Calculated properties

We ran PBE on ordered Cd0.5Hg0.5S in P3m1 and found that its formation energy is -0.40 eV/atom.
When BaRh2 in Fd-3m is calculated with r2SCAN, the formation energy is -0.15 eV/atom.
When Ca3Cd2Hg in P-3m1 is calculated with PET-OMAD-S (machine-learned potential), the formation energy is -0.46 eV/atom.
When Ag3Ti in P4/mmm is calculated with LAK (remark: doubtful: it includes the strain energy of another functional's geometry), the formation energy is 0.20 eV/atom.
When Pt2CuAg in P4/mmm is calculated with optB88-vdW (remark: doubtful: it includes the strain energy of another functional's geometry), the formation energy is 0.02 eV/atom.
When KSnBi in P63mc is calculated with LDA, the formation energy is -0.30 eV/atom.
We ran PET-OMAD-S (machine-learned potential) on VTa3N4 in P-6m2 and found that its formation energy is -1.34 eV/atom.
As measured, TiAl3 (I4/mmm) has a formation enthalpy of -146.44 kJ/mol (298 K). When TiAl3 in P4/mmm is calculated with PBE, the formation energy is -0.17 eV/atom.